Compound, Case, Theory, Remark, Gallium-71 quadrupolar coupling C_Q [MHz]
low-density amorphous structure of InGaZnO4 at 5.24 grams per cubic centimetre, "Ga atom (bonded to 4 O at 1.81 to 1.90 Å), defect-free, melt-quenched sample 1", LAK on r2SCAN geometries, such values missed their lab check; a learned potential made the glass, 29.0